HfTiSi₂O₈ (Pmmm, No. 47) (-4.5% biaxial strain in the (010) plane) was studied in GLLB-SC, where its direction-averaged hole mass mh (harmonic mean) equals 2.393 m_e.

ordered Al₀.₇₅Ga₀.₂₅N (P3m1, No. 156) (at 4.5 GPa) was studied in PBE, where its direction-averaged hole mass mh (harmonic mean) equals 0.786 m_e.

Within MS2, Al₃P₂As (P3m1, No. 156) is found to have a direction-averaged hole mass mh (harmonic mean) of 0.355 m_e.

Within PBEsol, beryllium cadmium mercury selenide (BeCdHgSe₃) (P3m1, No. 156) (remark: doubtful: the gap is so narrow that the bands may be inverted) is found to have a direction-averaged hole mass mh (harmonic mean) of 0.081 m_e.

Within r2SCAN+rVV10, Cd₅ZnS₅Se (P2, No. 3) is found to have a direction-averaged hole mass mh (harmonic mean) of 0.354 m_e.

Within LDA, CdBe₃SSe₃ (R3m, No. 160) is found to have a direction-averaged hole mass mh (harmonic mean) of 0.468 m_e, a shear modulus (VRH average) of 37.72 GPa, a Young's modulus (Voigt–Reuss–Hill average) of 97.56 GPa, a stiffness matrix element C11 of 131.9 GPa and a stiffness matrix element C12 of 50.38 GPa.

A two-dimensional structure of BiSb₅Se₃Te₆ (-1.5% uniaxial strain along a shortest lattice vector) was studied in revPBE+D3(BJ), where its direction-averaged hole mass mh (harmonic mean) equals 0.229 m_e.

Within PBEsol, ordered Hf₀.₆Ti₀.₄O₂ (I4/mmm, No. 139) (remark: doubtful) is found to have a direction-averaged hole mass mh (harmonic mean) of 0.653 m_e.

cadmium tin magnesium oxide (CdSnMgO₃) (P4mm, No. 99) was studied in r2SCAN, where its direction-averaged hole mass mh (harmonic mean) equals 0.671 m_e.

HgGa2S4 (Ama2) was studied in r2SCAN, where its direction-averaged hole mass mh (harmonic mean) equals 0.519 m_e and its energy relative to the I-4 ordering equals 57.01 meV per atom.

Within LDA, calcium aluminum hafnium oxide (CaAl₂HfO₆) (Imm2, No. 44) (+1.2% uniaxial strain along [100]) is found to have a direction-averaged hole mass mh (harmonic mean) of 1.194 m_e.

Within revPBE, Ag₄OS (P-43m, No. 215) is found to have a direction-averaged hole mass mh (harmonic mean) of 0.462 m_e.

ordered Ge₀.₁Si₀.₉ (I-4m2, No. 119) (-0.8% uniaxial strain along [100]) was studied in GFN1-xTB (tight binding), where its direction-averaged hole mass mh (harmonic mean) equals 0.286 m_e, its elastic strain energy equals 0.541 meV per atom and its σ (uniaxial, tension positive) equals -0.983 GPa.

Within LDA, antifluorite magnesium germanide (at 0.5 GPa) (remark: doubtful: the gap is so narrow that the bands may be inverted) is found to have a direction-averaged hole mass mh (harmonic mean) of 0.167 m_e. Measurements on Mg2Ge (CaF2 type, Fm-3m) at ambient pressure find a hole mass of 0.31 m_e (single value for the two degenerate upper valence bands).

Within RPBE, rubidium yttrium sulfide (RbYS₂) (R-3m, No. 166) is found to have a direction-averaged hole mass mh (harmonic mean) of 0.625 m_e.

GeBi3SbTe7 (P3m1) was studied in LDA, where its direction-averaged hole mass mh (harmonic mean) equals 0.120 m_e.